Calculated properties

hybrid DFT (HSE06) predicts that Rb2BeO2 in I4/mmm has a theoretical band gap of 4.10 eV.

mBJ predicts that MgTe in F-43m (-3.6% uniaxial strain along [001], other dimensions held) has a theoretical band gap of 3.48 eV. Experimentally, unstrained MgTe (zincblende, F-43m) has a band gap of 3.4 eV (direct, low temperature).